First-principles data

TiCuIn (No. 63) by r²SCAN (remark: the magnetic order is undecided) -> highest magnetic moment on any atom 0.53 μB, saturation magnetisation μ_0M_s 0.00 T, absolute value of the spin polarization at EF 0.00 %, ferromagnetic stabilization energy relative to the lowest competing magnetic order -2 meV per magnetic atom
Hf3Mn2Ga6 (No. 59) by r²SCAN -> highest magnetic moment on any atom 3.32 μB, saturation magnetisation μ_0M_s 0.00 T, absolute value of the spin polarization at EF 0.00 %, ferromagnetic stabilization energy relative to the lowest competing magnetic order -40 meV per magnetic atom